First-principles data

formula, space group, theory, result
perovskite EuH3Pd, -, DFT (r2SCAN), Eu local moment 6.74 μB
F6LiNa2Ti, P2_1/c, r2SCAN+U, Ti local moment 0.71 μB
CoGa5Sc6, Cmmm, DFT (r2SCAN), Co local moment 1.78 μB
GdNaO6Ti2, Pmn2_1, DFT (r2SCAN), Gd local moment 6.87 μB
Mg7Zr, Fm-3m, DFT (r2SCAN), Zr local moment 0.71 μB
B6GaRh12, Im-3, DFT (r2SCAN), Rh local moment 0.18 μB
Ca2IrO6Rh, C2/m, DFT (r2SCAN), Rh local moment 0.35 μB; Ir local moment 0.57 μB
Cl8Pb2PuTl, Pmmm, r2SCAN+rVV10, Pu local moment 4.78 μB
B2 CoHf, Pm-3m, DFT (r2SCAN), Hf local moment -0.18 μB; Co local moment 1.44 μB
Ca4F12K3, Im-3, DFT (r2SCAN), F local moment 0.08 μB
Fe4TaZn, F-43m, DFT (r2SCAN), Ta local moment -0.80 μB; Fe local moment 2.21 μB; Zn local moment -0.10 μB
Se6Tl2U2Zr, C2/m, r2SCAN+rVV10, U local moment 2.51 μB; Zr local moment 0.22 μB
AsNiO6Rh, P-31c, r2SCAN+U, Ni local moment 1.69 μB; Rh local moment -0.70 μB; O local moment -0.14 μB
Br8Pu3Rb, Pm-3m, r2SCAN+rVV10, Pu local moment 5.42 μB
Ba3O9PuU2, C2/m, r2SCAN+U, U local moment 1.29 μB; Pu local moment 4.28 μB
stillwellite (BCeO5Si), P3_1, r2SCAN+U, Ce local moment 0.95 μB